Calculated properties

WReS$_{4}$ (tungsten rhenium sulfide) (space group P$\bar{6}$m2) was studied in DFT-LDA (remark: doubtful: the run may have ended in a false, metastable or unconverged electronic or spin state), where its net spin moment equals 0.0 μ_B/atom. intermetallic CoPtCu (space group P3m1) was studied in MACE-MPA-0 (machine-learned potential), where its volume per atom equals 13 Å³/atom. MgBiSbSe$_{4}$ (space group C2/m) (uniaxial strain ∥ [100]: +1%) was studied in MACE-MPA-0+D3(BJ) (machine-learned potential), where its volume per atom equals 26 Å³/atom. Within DFT-LDA, zinc-blende Si$_{0.5}$Ge$_{0.5}$ (space group F$\bar{4}$3m) (uniaxial strain ∥ [111]: -2%) is found to have a frequency of the lowest Γ-point optical mode (negative values denote imaginary frequencies) of 419.0 cm-1.